DFT results

compound; space group; case; method; remark; result
aluminium nitride (AlN); -; +3.6% equibiaxial strain in (0001), other strain components zero; MEAM (force field); -; "energy relative to the unstrained cell 40.21 meV/atom; mean in-plane stress, positive in tension 15.58 GPa"
Co4HfZrSi4; C2/m; +1.5% biaxial strain in the (100) plane; PBE; -; "lattice constant a 10.25 Å; lattice constant b 3.792 Å; lattice constant c 7.581 Å; density 7.496 g/cm³; mean distance to the nearest neighbour 2.381 Å; shortest distance from Zr to its first shell of neighbours 2.924 Å"
Au2Ag; P63/mmc; same cell size and shape as Au2Cu; PBEsol; -; density of states within about 0.2 eV of the Fermi level 0.256 states/eV per atom
ilmenite-type zinc metasilicate; R-3; -; PBEsol; -; "shear modulus (Hill average) 67.69 GPa; Young's modulus (Hill average) 182.9 GPa; elastic constant C11 430.7 GPa; elastic constant C12 163.1 GPa; elastic constant C13 96.95 GPa"
ordered In0.125Ga0.625Al0.25Se; P3m1; +3% equibiaxial strain in (0001), other strain components zero; PBE+D3(BJ); -; mean electron effective mass 0.10 m_e
potassium hexabromoselenate(IV) (K2SeBr6); Fm-3m; -; PBE; -; mean electron effective mass 0.39 m_e
tungsten diarsenide (WAs2); I4/mmm; -; rev-vdW-DF2; -; "density of states within about 0.2 eV of the Fermi level 0.740 states/eV per atom; mean Fermi velocity 4.982 10⁵ m/s"
PbZnSeTe; P3m1; -; PBEsol; -; formation energy -0.31 eV/atom
AgHgIn6; P-6m2; -; PBE; -; density of states within about 0.2 eV of the Fermi level 0.395 states/eV per atom
IrRhAl2; P4/mmm; -; WC; -; "density of states within about 0.2 eV of the Fermi level 0.284 states/eV per atom; mean Fermi velocity 4.494 10⁵ m/s"
CdHgZnS3; P3m1; (0001)-plane biaxial strain: -1.2%; GW (G0W0@PBE); -; computed band gap 1.03 eV
PbBi; C2/m; (001)-plane biaxial strain: +0.8%; RPBE; -; density of states within about 0.2 eV of the Fermi level 0.543 states/eV per atom
Heusler AuCuZn2; Fm-3m; ε_[111] = -2%, uniaxial; PBEsol+D3(BJ); -; "density of states within about 0.2 eV of the Fermi level 0.242 states/eV per atom; mean Fermi velocity 13.65 10⁵ m/s"
Li3V3S5Se; Cm; (001)-plane biaxial strain: -0.75%; PBEsol; -; "density of states within about 0.4 eV of the Fermi level 0.462 states/eV per atom; energy relative to the unstrained cell 0.881 meV/atom; mean in-plane stress, positive in tension -1.206 GPa"
SrMnF4; I4/mcm; on the lattice of CaMnF4; PBE; -; net magnetic moment 0.83 μB/atom
MnFeCo3Ni3; R-3m; -; PBE; -; "density of states within about 0.2 eV of the Fermi level 1.138 states/eV per atom; spin polarisation near the Fermi level -16.09 %; largest spin moment on one atom 2.743 μB"
GaSbI; P-3m1; -; r²SCAN+rVV10; -; density of states within about 0.2 eV of the Fermi level 0.350 states/eV per atom
TiSSe; -; sheet, on the lattice of ZrSSe; r2SCAN; -; "mean distance to the nearest neighbour 2.480 Å; height between the outermost atoms 2.875 Å; mean distance from the Ti site to its 6 nearest neighbours 2.554 Å"
HfSn2N4; P21/m; 5 GPa; PBE0@PBE; -; computed band gap 2.85 eV
Ta3W2N5; Amm2; -; r2SCAN; -; volume 10.5 Å³/atom
Ge2Sc2Te5; R3m; -; PET-OMAD-S (machine-learned potential); doubtful: it includes the strain energy of another functional's geometry; formation energy -0.69 eV/atom
SnTiO2S; P4/mmm; -; LDA; -; formation energy -2.11 eV/atom
MoSiC2; P3m1; -; RPBE; -; density of states within about 0.4 eV of the Fermi level 0.427 states/eV per atom
ordered ZnTe0.25Se0.75; P-43m; -; PET-OMAD-S (machine-learned potential); -; lowest optical phonon at the zone centre (negative if imaginary) 60.49 cm⁻¹